Computed values

## C₁₀H₈CuN₂O₆PV (space group P1̄, triclinic)
r2SCAN+rVV10 results
shear modulus of elasticity: 9.2 GPa
modulus of elasticity: 24.3 GPa
Poisson ratio: 0.32
volumetric mass density: 2.18 g/cc
B: 20.0 GPa
universal anisotropy: 3.2

## YSc₂O₄ (space group Cmcm, orthorhombic)
r²SCAN results
plasma energy: 2.86 eV
Fermi velocity v_F (rms): 5.08 ×10⁵ m/s
ρ_0λ product: 31.6 ×10⁻¹⁶ Ω m²
lowest free-carrier plasma energy: 1.43 eV
largest principal plasma frequency: 4.32 eV
ρλ product along the best axis: 14.6 ×10⁻¹⁶ Ω m²

## MgZr₃Ti₂ (space group P4/mmm, tetragonal)
r²SCAN results
V_zz(Mg): -1.62 ×10²¹ V/m²
magnesium electric field gradient (EFG) asymmetry parameter: 0.00
Mg quadrupolar coupling magnitude: 7.80 MHz
highest-frequency Mg NQR line: 2.34 MHz
V_zz(Ti): 0.43 ×10²¹ V/m²
titanium electric field gradient (EFG) asymmetry parameter: 0.00

## CuPdAsS₂ (space group Cmc2₁, orthorhombic)
r²SCAN results
arsenic 4p occupation number per atom: 3.2
E_F-referenced center of mass of the occupied As 4p partial DOS: -4.32 eV
sulfur 3p occupation number per atom: 4.6
E_F-referenced center of mass of the occupied S 3p partial DOS: -3.97 eV

## corundum-type Co₄Nb₂O₉
r2SCAN+U results
Curie–Weiss temperature: -8.9 K
experimental value: Curie-Weiss temperature = -10 K

## BiPd₂Te₃ (space group P3̄m1, trigonal)
r2SCAN+rVV10 results
total DOS at the Fermi energy calculated with SOC: 0.46 per eV per atom

## LiIrSb (space group P4/nmm, tetragonal)
r²SCAN results
Ir–Sb nearest-neighbor distance: 2.65 Å
Li–Ir nearest-neighbor distance: 2.75 Å

## ScPd₃Ga₃ (space group R3̄, rhombohedral)
r²SCAN results
plasma energy: 3.01 eV
Fermi velocity v_F (rms): 4.46 ×10⁵ m/s
ρ_0λ product: 26.1 ×10⁻¹⁶ Ω m²
lowest free-carrier plasma energy: 2.93 eV
largest principal plasma frequency: 3.04 eV
ρλ product along the best axis: 24.7 ×10⁻¹⁶ Ω m²

## TiVSi₂As₂ (space group P4mm, tetragonal)
r²SCAN results
L*: 78
a* (CIELAB colour): -1
b* value: -1
CIE 1976 a,b chroma: 1

## Ag₂AsS₃ (space group Imm2, orthorhombic)
r²SCAN results
E_F-referenced center of mass of the occupied S 3p partial DOS: -3.16 eV

## Y6PN2S2 (space group C2/m)
r²SCAN results
unscreened Drude plasma frequency ħω_p: 3.17 eV
minimum unscreened ħω_p over polarizations: 2.72 eV
lowest volume plasmon energy E_p: 14.03 eV
Q_LSP (−ε′/ε″) at 633 nm: 0.10
solar absorptance α_s (opaque): 57 %
visible transmittance T_vis at a film thickness of 10 nm: 59 %

## K₂CoAgH₆ (space group P3̄m1, trigonal)
r²SCAN results
electron effective mass m*: 0.82 m0

## MgIr₄Ga₃ (space group R3̄m, rhombohedral)
r²SCAN results
interband part of Im ε(ω) at a photon energy of 3 eV: 14
interband part of Im ε(ω) at a photon energy of 5 eV: 7.0

## AgGaGeO₄ (space group I4̄, tetragonal)
r²SCAN results
average Bader volume of Ag: 20.9 Å³
average Bader volume of Ga: 9.0 Å³
average Bader volume of Ge: 7.5 Å³
average Bader volume of O: 16.0 Å³

## Ba2InGaSe5 (space group Cmc21)
r2SCAN+rVV10 results
hole effective mass along the a axis: 0.65 m0
c-axis hole effective mass: 2.0 m0
b-axis hole effective mass: 2.6 m0

## Ti2TeSe6 (space group C2/m)
r2SCAN+rVV10 results
rate of change of the band gap with pressure: -102 meV/GPa
theoretical volume deformation potential of the band gap a_V: 2.74 eV
theoretical dE_g^dir/d ln V: 1.47 eV
B: 26.8 GPa

## U₃Cu₃Sn₄ (space group I4̄3d, cubic)
r²SCAN results
maximum spin moment within an atomic sphere: 2.39 Bohr magnetons
mean spin-splitting energy over the uppermost 1 eV of the occupied bands: 0.025 eV
average spin splitting within 1 eV above the conduction band minimum: 0.051 eV
energy of the most stable non-altermagnetic spin configuration with respect to the most stable altermagnetic one: 3.0 meV per magnetic atom

## RbBiF₆ (space group P4₂/mcm, tetragonal)
r²SCAN results
hull distance: 15 meV/atom
E_coh per atom: 3.42 eV/atom
volumetric mass density: 4.40 g/cc
spin-orbit-corrected formation energy per atom: -2.318 eV/atom

## ordered Hf₀.₅Zr₀.₅Se₃ (space group Pm, monoclinic)
r2SCAN+rVV10 results
incompressibility: 38 GPa

## (H₃O)Ga(H₅O₂)F₅·2H₂O (space group Pc, monoclinic)
r2SCAN+rVV10 results
theoretical bandgap: 6.32 eV

## Y₆PdZn₅ (space group Immm, orthorhombic)
r²SCAN results
cell volume per atom: 22.4 Å³ per atom

## Cs5ScO4 (space group Pmmn)
r2SCAN+rVV10 shifted to the HSE06 gap results
a-axis refractive index at 589 nm: 1.89
refractive index n_b at 589 nm: 1.86
refractive index along the c axis at 589 nm: 1.86

## ordered LaGa₀.₅Al₃.₅ (space group P4̄m2, tetragonal)
r²SCAN results
shear modulus of elasticity: 26.8 GPa
modulus of elasticity: 71.3 GPa
Poisson ratio: 0.33
volumetric mass density: 4.21 g/cc
B: 70.2 GPa
universal anisotropy: 0.68

## AgRhTe₄ (space group P2/m, monoclinic)
HSE06 results
theoretical bandgap: 0.00 eV

## Ca2AgAu4Al3 (space group P-4m2)
r²SCAN results
intensity reflection coefficient at 450 nm: 69 %
intensity reflection coefficient at 550 nm: 76 %
intensity reflection coefficient at 633 nm: 77 %
intensity reflection coefficient at 650 nm: 77 %

## La5Bi4Se (space group Immm)
r2SCAN+rVV10 results
remark: metallic, and in good metals electrons carry most of the heat
bulk/shear modulus ratio: 1.76
longitudinal wave velocity: 3.59 km/s
sound velocity v_T (shear mode): 2.04 km/s
mean sound speed: 2.27 km/s
Debye characteristic temperature: 207 K
theoretical minimum κ_L: 0.40 W/m-K

## BaSrNiF₆ (space group P3̄1c, trigonal)
r2SCAN+U results
hull distance: 110 meV/atom
volumetric mass density: 4.14 g/cc

## Zr2Pd2Al (space group C2/c)
r²SCAN results
interband part of Im ε(ω) at a photon energy of 3 eV: 12
interband part of Im ε(ω) at a photon energy of 5 eV: 8.0

## VCo3 (space group Pm-3m)
r²SCAN results
theoretical bandgap: 0.00 eV

## Sr₂Au₃Sn (space group Pmm2, orthorhombic)
r²SCAN results
plasma energy: 4.17 eV
Fermi velocity v_F (rms): 7.26 ×10⁵ m/s
ρ_0λ product: 21.7 ×10⁻¹⁶ Ω m²
lowest free-carrier plasma energy: 3.86 eV
largest principal plasma frequency: 4.59 eV
ρλ product along the best axis: 19.1 ×10⁻¹⁶ Ω m²

## Pd₄BiSe (space group Imma, orthorhombic)
r²SCAN results
interband part of Im ε(ω) at a photon energy of 0.5 eV: 69
interband part of Im ε(ω) at a photon energy of 0.75 eV: 56
interband part of Im ε(ω) at a photon energy of 1 eV: 36
interband part of Im ε(ω) at a photon energy of 1.25 eV: 26
interband part of Im ε(ω) at a photon energy of 1.5 eV: 24
interband part of Im ε(ω) at a photon energy of 2 eV: 18

## CoSnAs (space group Pmn21)
r²SCAN results
Co–As nearest-neighbor distance: 2.32 Å
Co–Sn nearest-neighbor distance: 2.60 Å